When Bi on Ge's site next to C on Ge's site in diamond-cubic Ge (Fd-3m) (at the measured lattice, charge 0, spin 1/2, about C3v symmetry, nucleus: Ge with 4 Ge at 2.45 Å, 8.37 Å from the atom with the most spin, mean of 3 alike) is calculated with DD-PBE0 on HSE06 geometries (remark: the isotropic part lacks core polarization), the isotropic ⁷³Ge hyperfine coupling a is -12.0 MHz and the axial ⁷³Ge hyperfine coupling b (A∥ = a + 2b) is -0.55 MHz.